{"compound": "diamond cubic Si", "system": "interstitial titanium atom (Tiᵢ), charge +1, spin 3/2, about Td symmetry, nucleus: Si with 4 Si at 2.33 to 2.36 Å, 4.8 Å from the atom with the most spin, mean of 4 alike", "method": "DFT-HSE06", "remark": "the isotropic part lacks core polarization", "principal ²⁹Si hyperfine value (smallest in size) [MHz]": -8.91, "principal ²⁹Si hyperfine value (middle in size) [MHz]": -8.91, "principal ²⁹Si hyperfine value (largest in size) [MHz]": -9.69}